DFT results

TlNaF4 in I4_1/amd, No. 141
functional: r²SCAN
mass per unit volume: 6.53 g/cm3
energy above the convex hull of competing phases: -22 meV atom⁻¹
cohesive energy E_c: 3.47 eV atom⁻¹

In2PdNi in Fm-3m, No. 225
functional: r2SCAN+rVV10
mass per unit volume: 10.15 g/cm3
cohesive energy E_c: 3.99 eV atom⁻¹
total density of states (TDOS) at E_F: 0.37 per eV per atom